Computed values

| Formula | System | Functional | Remark | Mean strain-clamped static permittivity, electronic plus ionic | Lowest principal low-frequency permittivity at constant strain, electronic plus ionic | Intermediate principal component of the static permittivity tensor (clamped) | Largest principal static dielectric constant at fixed strain |
|---|---|---|---|---|---|---|---|
| P42/nmc tetragonal Hf$_{0.25}$Zr$_{0.75}$O$_{2}$ containing 3.12% titanium on the metal sites | zero stress, one Zr$_{24}$Hf$_{7}$TiO$_{64}$ special quasirandom structure (SQS) | r²SCAN+rVV10 | this method missed its lab check | 52.3 | 18.3 | 68.8 | 69.8 |